Simulation summary

Calculations on Sr2BiBr (space group R-3m) with r2SCAN+rVV10 yield a hole mass (in the ab plane) of 1.1 m_e and a hole mass (along c) of 2.1 m_e. Calculations on FeNbF6 (space group #2) with r2SCAN+U yield a hole mass (at 21° from the normal to the bc plane) of 3.7 m_e, a hole mass (at 20° from c) of 14 m_e and a hole mass (at 8° from b) of 19 m_e.